{"compound": "m-HfO2", "system": "technetium dopant on a hafnium site, N↑ − N↓ equivalent to 2 μB at q = -1 and 1 μB at q = -2", "method": "r²SCAN", "ΔQ (-1/-2) [amu^½ Å]": 1.74, "largest atomic displacement between the -1 and -2 charge states [Å]": 0.12}